La/Ta co-substituted Pca2₁ ZrO2 (La on 6.25% of cation sites, Ta on 6.25% of cation sites), film orientation (001), biaxial strain 0%, alloy model: one Zr28La2Ta2O64 SQS, domain state: single, tensor axes: 1 = long axis, 3 = P direction from the fluorite reference by DFT (LDA) (remark: not checked against measurements) -> elastic constant C44 82 GPa, elastic constant C55 84 GPa, elastic constant C66 120 GPa
amorphous 4:1:1 indium-gallium-zinc oxide, O atom (bonded to 3 In; 3.54 Å from the defect) at an O vacancy holding one H (charge +1; as H on metal; the missing O was bonded to 4 In; nearest metals In at 2.0 Å, In at 2.3 Å, In at 2.6 Å, In at 2.6 Å and In at 3.5 Å) by LAK on r2SCAN geometries (remark: such values missed their lab check; a learned potential made the glass) -> quadrupole coupling C_Q of ¹⁷O 3.03 MHz
phenol adsorbed on amorphous Al2O3 with 7.2 OH per nm², coverage 0.90 per nm², intact by r2SCAN+rVV10 (remark: one small patch, and a learned potential made the glass; the surface is metastable, as it has a lower form) -> deformation energy of the surface 0.30 eV, deformation energy of the adsorbate 0.09 eV, interaction energy of the deformed adsorbate and surface -1.58 eV, nonlocal dispersion term of the adsorption energy -0.42 eV
gaseous WBr, name: tungsten monobromide by ωB97M-V//ωB97X-D3(BJ) (remark: a ground state's spin is unsure) -> change in the anion's energy on relaxing from the neutral's geometry -0.05 eV
a-SiO2 (4.1 OH/nm²), reaction O-H* + Ru(EtCp)2 → O-Ru(EtCp)* + EtCpH (Ru(EtCp)2 = bis(ethylcyclopentadienyl)ruthenium) at a full inhibitor layer of methanesulfonic acid (bound by MeSO3H + OH* → CH3SO3* + H2O; 3.4 per nm²), lateral cell area 1.45 nm², under 10 Pa of gas by transition-state theory on ωB97M-V//r2SCAN+rVV10 (remark: not checked against measurements; a spectator ligand has slipped on or left its metal; one patch of a glass that a learned potential made; the slab has a lower form; with estimated vibrations) -> Arrhenius activation energy of the reaction from the adsorbed state (250 °C) 4.16 eV, log10 of the rate constant of the reaction from the adsorbed state in s⁻¹ (250 °C) -29.0, log10 of the reverse rate constant in s⁻¹ (250 °C) 11.7, log10 of the reaction probability per collision (250 °C) -39.9
the reaction SiIOC(CH3)(CHC(CH3)(O))* → acac* + SiI* on Si-terminated IrSi(011) (axes b < a < c), acac: acetylacetonate by r2SCAN+rVV10//rev-vdW-DF2 (remark: not checked against measurements; an adsorbate has partly split) -> reaction energy (each species adsorbed separately) 0.83 eV
the gas-phase dissociation RhI4⁻ → RhI3⁻ + I by ωB97M-V//ωB97X-D3(BJ) (remark: not checked against measurements; unsure, as CCSD(T) disagrees; a ground state's spin is unsure) -> dissociation energy at 0 K 1.44 eV
the gas-phase reaction MgCp(NHtBu) → MgCp + NHtBu by r2SCAN-D4//PBE0-D3(BJ) (remark: not checked against measurements) -> bond dissociation enthalpy at 298 K 297.9 kJ/mol
antipolar orthorhombic (Pbca) ZrO2 with Sc on 6.25% of the cation sites and compensating vacancies on 1.56% of the O sites, clamped to the polar phase's (001) plane at -3% biaxial strain, in its own lowest orientation, one quasi-random Zr30Sc2O63 cell by r2SCAN+rVV10 (remark: not checked against measurements) -> shortest edge of the pseudocubic cell 4.908 Å, middle edge of the pseudocubic cell 5.102 Å, longest edge of the pseudocubic cell 5.302 Å
calcium silver nitride (Ca6Ag16N) (#229), geometry optimized at the r²SCAN level by r2SCAN + Boltzmann transport with a constant mean free path (remark: this method missed its lab check; the mean Hall coefficient's sign depends on the scattering that is assumed) -> ordinary weak-field Hall coefficient at 295 K (negative if electron-like) 10.8 ×10⁻¹⁰ m³/C
Zn at the symmetric Σ9 (221)[1-10] tilt GB in Cu (fcc), substitutional solute on the Cu site, 2.61 atoms nm⁻² by DFT (r2SCAN) -> shortest Zn-Cu distance 2.50 Å, Bader charge of the Zn solute 0.24 e, expansion normal to the boundary, relative to the clean one 0.03 Å
oxygen vacancy (V_O) in amorphous indium zinc oxide with In:Zn = 1:1, N = 162 atoms, sample 6, E_F − E_CBM = 0, with respect to ½O2 by HISS (remark: a learned potential made the glass; not checked against measurements) -> formation energy at the most stable site (charge +2) 3.15 eV, formation energy at the most stable site (charge 0) 2.81 eV
B1 magnesia, substitutional Ge impurity at the Mg site (Ge_Mg), +2 charge state, 1 × 10²⁰ defects per cm³, excluding phonon scattering by free carriers by HSE06 (partly with r2SCAN force constants) + T-matrix and Boltzmann transport (remark: the same calculation in r2SCAN missed its lab check on dopants that give free carriers; the defect's scattering is probably a little low) -> lattice thermal conductivity at 300 K (with only the defect's force-constant change) 47.4 W/(m K)
reaction SiH3N(C(CH3)(NCH3))(CH3)* → Me-amd* + SiH3* on Sc/Si-terminated ScSi(010) (axes c < a < b), Me-amd: N,N'-dimethylacetamidinate by rev-vdW-DF2 (remark: it probably has a faster way to split) -> N-Si distance in the transition state (breaking bond) 2.33 Å, magnitude of the transition state's imaginary frequency (rigid slab) 176 cm-1, net Bader charge on the adsorbate in the transition state -1.38 e, zero-point correction to the forward barrier -0.06 eV
wurtzite-type Zn0.67Mg0.33O with strontium substituted on 8.33% of the cation sites, cell and ions relaxed to zero stress, one Zn28Mg16Sr4O48 SQS cell, single ferroelectric domain by DFT (r2SCAN) (remark: the same calculation in r2SCAN+rVV10 missed its lab check) -> piezoelectric constant d33 18.2 pm/V, piezoelectric constant d31 -8.0 pm/V, piezoelectric constant d15 -12.4 pm/V, piezoelectric constant d33,f of a clamped film (along c) 9.02 pm/V
HNMe2 adsorbed on Ru(0001), with a full layer of H in fcc hollows, molecular adsorption, coverage 0.99 nm⁻² by vdW-DF2 (remark: not checked against measurements) -> adsorption energy (negative if bound) -0.47 eV
a-InGaZnO4 (6.9 OH/nm²), reaction O-InMe(dmp)* + H2O → O-In(OH)(dmp)* + CH4 (co-reactant's ligand exchange; following O-H* + InMe2(dmp) → O-InMe(dmp)* + CH4; the grafted In is bonded to two O of the surface; dmp = 3-dimethylaminopropyl), in-plane supercell area of 1.16 nm² by HSE06-D3(BJ)//r2SCAN+rVV10 (remark: r2SCAN+rVV10 missed its lab check on barriers; one patch of a glass that a learned potential made; the barrier may be largely the molecule's release from another site) -> activation barrier (from the adsorbed state) 1.55 eV, transition-state energy (relative to the separated reactants) 0.75 eV, reverse barrier (from the adsorbed products) 1.53 eV
the gas-phase dissociative electron attachment e⁻ + IrF2Cl2 → IrFCl2⁻ + F by B2GP-PLYP-D3(BJ)//ωB97X-D3(BJ) (remark: not checked against measurements) -> thermochemical threshold energy at 0 K 0.04 eV
the aqueous cleavage of the Si-N bond of Si(NHSiH3)F2-NHSiH3 (a cluster model of silicon nitride) by HF, 3 further explicit waters, etchant at 1 mol/L, associative path by ωB97M-V/SMD//B3LYP-D4 (remark: this method missed its lab check; ωB97M-V's Si-N barriers are far below those from measured etch rates) -> Gibbs energy barrier at 25 °C (largest rise from the reactants or any minimum reached first) 40.1 kJ/mol, log10 of the Eyring rate per bond in s⁻¹ (25 °C, 1 mol/L of etchant) 5.8, log10 of the second-order Eyring rate constant per bond in L mol⁻¹ s⁻¹ (25 °C, dilute limit) 5.8
H interstitial in amorphous In-Ga-O (In:Ga = 1:1), N = 180 atoms, sample 4, E_F − E_CBM = 0, with respect to ½H2 by hybrid DFT (HSE06) (remark: a learned potential made the glass; not checked against measurements; includes a lasting rearrangement of the glass) -> formation energy at the most stable site (charge -1, as a hydroxyl beside two trapped electrons) -0.61 eV
a parallel bilayer of PtSe2 on GaSe in AbbA CaB stacking, sites lettered from the bottom, anions in capitals, strained to a common lattice by r2SCAN+rVV10 (remark: not checked against measurements) -> valence band maximum relative to the vacuum above (at 0.21 of the way from Γ to K) -5.722 eV, share of the valence band maximum on layer 1 from the bottom 46 %, share of the valence band maximum on layer 2 from the bottom 55 %, conduction band minimum relative to the vacuum above (at 0.48 of the way from Γ to M) -4.393 eV, share of the conduction band minimum on layer 1 from the bottom 5 %, share of the conduction band minimum on layer 2 from the bottom 95 %
a-TiO2 (4.1 OH/nm²), reaction [C2H3O2]* + Ru(tmm)(CO)3 → [C2H3O2]Ru(tmm)(CO)2* + CO (Ru(tmm)(CO)3 = tricarbonyl(trimethylenemethane)ruthenium) at a full inhibitor layer of acetic acid (bound by AcOH + OH* → C2H3O2* + H2O; 4.1 per nm²), less one molecule per cell,, lateral cell area 1.46 nm², under 10 Pa of gas by transition-state theory on ωB97M-V//r2SCAN+rVV10 (remark: not checked against measurements; an unconfirmed saddle; one patch of a glass that a learned potential made; with estimated vibrations) -> log10 of the rate constant of the reaction from the adsorbed state in s⁻¹ (250 °C) -4.8
wurtzite-type Al0.75Sc0.25N with gallium substituted on 8.33% of the cation sites, (0001)-oriented film at +1% epitaxial strain, biaxial, one Al32Sc12Ga4N48 special quasirandom structure, uniform switching through the hexagonal layered (h-BN-type) phase by DFT (r2SCAN) (remark: the same calculation in r2SCAN+rVV10 missed its lab check; real films switch at far lower fields) -> intrinsic coercive field from the path's steepest slope (forward) 24.6 MV/cm, intrinsic coercive field from the path's steepest slope (backward) 23.9 MV/cm
wurtzite Al0.75Sc0.25N with In on 12.5% of the cation sites, stress-free, one quasi-random Al30Sc12In6N48 cell, single domain by DFT (PBEsol) (remark: the same calculation in r2SCAN+rVV10 missed its lab check) -> piezoelectric constant d33 15.7 pm/V, piezoelectric constant d31 -6.1 pm/V, piezoelectric constant d15 -3.7 pm/V, piezoelectric constant d33,f of a clamped film (along c) 9.12 pm/V